Simulation summary

formula; space group; case; method; remark; result
bimolecular surface step from Al(N(CH3)2)2* + TaCl5* to Al(N(CH3)2)2Cl* + TaCl4* on Al3Ta(110) terminated by Al atoms; -; -; r2SCAN+rVV10//rev-vdW-DF2; "this method puts whole depositions too far uphill; the program warned about an electronic state"; reaction energy E_rxn, non-interacting separate adsorbates -1.62 eV
gas-phase dissociative electron attachment e⁻ + PhNO2 → Ph + NO2⁻; -; parent molecule: nitrobenzene; B2GP-PLYP-D3(BJ)//ωB97X-D3(BJ); not checked against measurements; reaction threshold energy from thermochemistry at 0 K 0.94 eV
a-InGaZnO (In:Ga:Zn = 4:2:3); -; "Zn atom (bonded to 4 O; 3.89 Å from the defect) at interstitial H (charge -1; as H on metal; nearest metals In at 1.8 Å, In at 2.0 Å, Ga at 2.8 Å, Zn at 3.3 Å and Zn at 3.4 Å)"; r²SCAN; "not checked against measurements; a learned potential made the glass; usually not the lowest form at this charge; includes a lasting rearrangement of the glass; without the cell's charged background, about 0.2 eV higher per unit of positive charge; with the core hole its sign may differ"; "Zn 1s binding energy shift without final-state effects, relative to the Zn average in the defect-free film -0.02 eV; initial-state zinc 1s core-electron binding energy minus that of the same atom without the defect -0.20 eV"
gas-phase silylation Cu(iPr-amd) + SiH4 → Cu(SiH3) + HiPr-amd; -; HiPr-amd: N,N'-diisopropylacetamidine, iPr-amd: N,N'-diisopropylacetamidinate; ωB97X-D3(BJ); -; "Cu–N bond distance (reacting bond, first reactant) 2.02 Å; Mayer bond order of the first reactant's reacting copper–nitrogen bond 0.97; Hirshfeld charge of Cu in the first reactant 0.36 e; internuclear distance of the reacting H–Si bond in the second reactant 1.48 Å; H-Si Mayer BO (reacting bond, reactant 2) 0.96"
ScN; Fm-3m; (111) coherent twin boundary with an anion twin plane, repeated every 28 Å; r²SCAN; "not checked against measurements; a shift away from the gap comes only from the repetition"; "theoretical bandgap narrowing 0.047 eV; ΔE_v relative to the perfect crystal 0.135 eV; conduction band offset relative to the perfect crystal (positive upward) 0.088 eV"
a-InGaZnO (In:Ga:Zn = 3:1:2); -; "Zn atom (bonded to 4 O; 2.90 Å from the defect) at an O vacancy holding one H (charge +1; as H on metal; the missing O was bonded to 2 In, 1 Ga and 1 Zn; nearest metals In at 2.0 Å, In at 2.2 Å, Ga at 2.3 Å, Zn at 2.9 Å and Ga at 3.3 Å)"; HSE06 on r2SCAN geometries; "such values missed their lab check; a learned potential made the glass"; electric quadrupole interaction constant C_Q(⁶⁷Zn) -32.0 MHz
reaction Rh(CH2CHCHCH2)Cp(g) + 1/2 CH3CH(CH3)OH(g) → Rh(s) + CpH(g) + 1/2 CH3C(CH2)OH(g) + CH2CHCHCH2(g); -; -; ωB97M-V with measured sublimation enthalpies; this method missed its lab check; reaction enthalpy at 298 K 0.07 eV
peroxide center from intrinsic hole trapping (q = +2) in low-density amorphous InGaZnO4 at 5.24 g/cc; -; on atoms within a few Å of an O site at the top of the valence band, originally bonded to In at 2.06 Å, In at 2.08 Å, In at 2.09 Å; HSE06 (relaxed in HSE06); "a learned potential made the glass; not checked against measurements, and a related check on crystals missed; one site in one model; includes a lasting rearrangement of the glass"; effective U parameter (correlation energy) -1.53 eV
α-cristobalite SiO2(101) surface with 4.9 single silanol groups per nm²; -; "Si atom (in C4H12NO3Si; bonded to N and 2 C, and to O of the surface) of the adsorbed product of the step O-SiMe2(NMe2)* + O3 → O-SiMe2(NMeCH2-OOOH)* (earlier: SiMe2(NMe2)2 binds at O-H and loses NMe2 as HNMe2), coverage 0.61 per nm²"; r2SCAN+rVV10; the product may have lower forms; "internuclear distance of the silicon-nitrogen bond 1.78 Å; internuclear distance of the silicon-carbon bond 1.85 Å; d(Si–O_surf) 1.64 Å; vertical position with respect to the top non-H surface atom prior to adsorption 1.6 Å"
a-InGaZnO (In:Ga:Zn = 3:2:1); -; "O vacancy (charge +1; the missing O was bonded to 1 In and 2 Ga; nearest metals In at 2.1 Å, Ga at 2.2 Å, Ga at 2.4 Å, Ga at 3.2 Å and In at 3.8 Å)"; HSE06 on r2SCAN geometries; "not checked against measurements; a learned potential made the glass; this form is never the stable one in HSE06"; "root-mean-square width of the entire electron spin resonance spectrum arising from indium, gallium and hydrogen hyperfine interactions 130.5 mT; rms EPR linewidth ΔB_rms (whole pattern, In, Ga and H hyperfine structure, top-contributing nucleus left out) 13.2 mT; spin participation number divided by the number of atoms in the cell (N ≈ 170) 0.020"
a-InGaZnO (In:Ga:Zn = 1:2:1); -; "In atom (bonded to 5 O; 3.78 Å from the defect) at an O vacancy holding one H (charge +1; as H on metal; the missing O was bonded to 1 In and 2 Ga; nearest metals Ga at 1.8 Å, In at 1.9 Å, Ga at 2.2 Å, Ga at 3.6 Å and Ga at 3.7 Å)"; r²SCAN; "not checked against measurements; a learned potential made the glass; includes a lasting rearrangement of the glass; without the cell's charged background, about 0.2 eV higher per unit of positive charge; with the core hole its sign may differ"; "In 1s binding energy shift without final-state effects, relative to the In average in the defect-free film 0.11 eV; initial-state indium 1s core-electron binding energy minus that of the same atom without the defect -0.01 eV"
a-InGaZnO (In:Ga:Zn = 1:4:1); -; "O atom (bonded to 2 Ga and 1 Zn; 3.47 Å from the defect) at an O vacancy holding one H (charge +1; as H on metal; the missing O was bonded to 3 Ga; nearest metals Ga at 1.8 Å, Ga at 2.0 Å, Ga at 2.2 Å, Ga at 3.1 Å and Zn at 3.1 Å)"; r²SCAN; "not checked against measurements; a learned potential made the glass; without the cell's charged background, about 0.2 eV higher per unit of positive charge; with the core hole its sign may differ"; "O 1s binding energy shift without final-state effects, relative to the O average in the defect-free film -0.69 eV; initial-state oxygen 1s core-electron binding energy minus that of the same atom without the defect -0.06 eV"
bare ruthenium(0001); -; "reaction HfCp(NMe2)3 → C11H22HfN3* + H* (by C-H scission; HfCp(NMe2)3 = (cyclopentadienyl)tris(dimethylamido)hafnium) at a full inhibitor layer of diethyl sulfide (bound by Et2S → C2H5S* + C2H5*; 2.5 per nm²), 1.57 nm² cell"; r2SCAN+rVV10; "not checked against measurements; the inhibitors move aside, over an unknown barrier"; reaction energy to the adsorbed products, relative to the separated reactants 0.07 eV
isolated neutral Cu–Cu atom pair; -; lowest electronic state found, relative to the separate atoms; scalar-relativistic CCSD(T); "not checked against measurements; less sure, as one determinant describes the pair poorly"; "energy relative to the separated atoms at R = 1.2 Å 33.05 eV; energy relative to the separated atoms at R = 1.3 Å 19.74 eV"
Li2AuIn; F-43m; -; r²SCAN; not checked against measurements; "S_F, summed over both spins 31.0 Å⁻²; v_F (Fermi-surface average) 11.5 ×10⁵ m/s; density of states at the Fermi level 0.293 states/(eV atom)"
gaseous Ru(EtCp); -; name: (ethylcyclopentadienyl)ruthenium; binary-encounter-Bethe (BEB) theory on Hartree-Fock orbitals with an ωB97M-V threshold; "not checked against measurements; Hartree-Fock's electronic state may differ from DFT's"; "total electron-impact ionization cross section at 8 eV 0.528 Å²; total electron-impact ionization cross section at 10 eV 1.48 Å²; total electron-impact ionization cross section at 12 eV 2.91 Å²; total electron-impact ionization cross section at 15 eV 5.40 Å²; total electron-impact ionization cross section at 20 eV 10.1 Å²; total electron-impact ionization cross section at 30 eV 16.8 Å²"